compound  symmetry  method  result
Rb2PbCeSe4  P2/m, #10  r²SCAN+rVV10  EFG tensor eigenvalue V_zz for Pb 3.78 ×10²¹ V/m²; Pb quadrupolar asymmetry parameter η_Q 0.16
Zr2Ni3RhSi4  P-4m2, #115  r2SCAN  EFG tensor eigenvalue V_zz for Zr 2.65 ×10²¹ V/m²; Zr quadrupolar asymmetry parameter η_Q 0.27; absolute value of the nuclear quadrupole coupling constant of zirconium 11.3 MHz; highest nuclear quadrupole resonance frequency of zirconium 3.33 MHz; EFG tensor eigenvalue V_zz for Rh -4.10 ×10²¹ V/m²; Rh quadrupolar asymmetry parameter η_Q 0.00
ScAl3  I4/mmm, #139  r2SCAN  EFG tensor eigenvalue V_zz for Sc -0.67 ×10²¹ V/m²; Sc quadrupolar asymmetry parameter η_Q 0.00; absolute value of the nuclear quadrupole coupling constant of scandium 3.55 MHz; highest nuclear quadrupole resonance frequency of scandium 0.761 MHz
SrPdZn2Si  Imm2  r2SCAN  EFG tensor eigenvalue V_zz for Sr 1.61 ×10²¹ V/m²; Sr quadrupolar asymmetry parameter η_Q 0.48; absolute value of the nuclear quadrupole coupling constant of strontium 11.9 MHz; highest nuclear quadrupole resonance frequency of strontium 1.94 MHz; EFG tensor eigenvalue V_zz for Pd 7.29 ×10²¹ V/m²; Pd quadrupolar asymmetry parameter η_Q 0.84
Cu3Nb2O8  P-1  r²SCAN+U  EFG tensor eigenvalue V_zz for Nb 5.98 ×10²¹ V/m²; Nb quadrupolar asymmetry parameter η_Q 0.88; absolute value of the nuclear quadrupole coupling constant of niobium 46.3 MHz; highest nuclear quadrupole resonance frequency of niobium 7.21 MHz
CsPbTa6Cl18  P-31c, #163  r2SCAN  EFG tensor eigenvalue V_zz for Ta -21.4 ×10²¹ V/m²; Ta quadrupolar asymmetry parameter η_Q 0.04; absolute value of the nuclear quadrupole coupling constant of tantalum 1638 MHz; highest nuclear quadrupole resonance frequency of tantalum 351 MHz
Cs2Cu2P6O18·8H2O  P-1, #2  r²SCAN+U  EFG tensor eigenvalue V_zz for Cs -6.78 ×10²¹ V/m²; Cs quadrupolar asymmetry parameter η_Q 0.75; absolute value of the nuclear quadrupole coupling constant of cesium 0.562 MHz; highest nuclear quadrupole resonance frequency of cesium 0.113 MHz
BaAg2Hg2O4  P4/nbm, #125  r2SCAN  EFG tensor eigenvalue V_zz for Ag -23.0 ×10²¹ V/m²; Ag quadrupolar asymmetry parameter η_Q 0.22; EFG tensor eigenvalue V_zz for Ba 3.67 ×10²¹ V/m²; Ba quadrupolar asymmetry parameter η_Q 0.00; absolute value of the nuclear quadrupole coupling constant of barium 21.0 MHz; highest nuclear quadrupole resonance frequency of barium 10.5 MHz
Y3RhIr2Al2Sn  Amm2, #38  r2SCAN  EFG tensor eigenvalue V_zz for Sn -5.47 ×10²¹ V/m²; Sn quadrupolar asymmetry parameter η_Q 0.17
MnCo2NiN  P4/mmm, #123  r2SCAN  EFG tensor eigenvalue V_zz for N 0.01 ×10²¹ V/m²
Ca5PtGa2  I4/mcm, #140  r2SCAN  EFG tensor eigenvalue V_zz for Ga 6.03 ×10²¹ V/m²; Ga quadrupolar asymmetry parameter η_Q 0.27; absolute value of the nuclear quadrupole coupling constant of gallium 24.9 MHz; highest nuclear quadrupole resonance frequency of gallium 12.6 MHz
BiGeF7  P21  r2SCAN  EFG tensor eigenvalue V_zz for Bi 15.1 ×10²¹ V/m²; Bi quadrupolar asymmetry parameter η_Q 0.94; absolute value of the nuclear quadrupole coupling constant of bismuth 154 MHz; highest nuclear quadrupole resonance frequency of bismuth 23.7 MHz; EFG tensor eigenvalue V_zz for Ge 0.77 ×10²¹ V/m²; Ge quadrupolar asymmetry parameter η_Q 0.53
Sr8La  I4/mmm, #139  r2SCAN  EFG tensor eigenvalue V_zz for La -1.33 ×10²¹ V/m²; La quadrupolar asymmetry parameter η_Q 0.00; absolute value of the nuclear quadrupole coupling constant of lanthanum 6.63 MHz; highest nuclear quadrupole resonance frequency of lanthanum 1.42 MHz
La5PS4  I4/mmm  r²SCAN+rVV10  EFG tensor eigenvalue V_zz for P 0.20 ×10²¹ V/m²; P quadrupolar asymmetry parameter η_Q 0.00
BiMgTaO5  Pbca, #61  r2SCAN  EFG tensor eigenvalue V_zz for Bi -57.5 ×10²¹ V/m²; Bi quadrupolar asymmetry parameter η_Q 0.34; absolute value of the nuclear quadrupole coupling constant of bismuth 587 MHz; highest nuclear quadrupole resonance frequency of bismuth 96.8 MHz; EFG tensor eigenvalue V_zz for Mg -1.44 ×10²¹ V/m²; Mg quadrupolar asymmetry parameter η_Q 0.40
SrPd3P2  C2/m  r2SCAN  EFG tensor eigenvalue V_zz for Sr -2.77 ×10²¹ V/m²; Sr quadrupolar asymmetry parameter η_Q 0.12; absolute value of the nuclear quadrupole coupling constant of strontium 20.4 MHz; highest nuclear quadrupole resonance frequency of strontium 3.40 MHz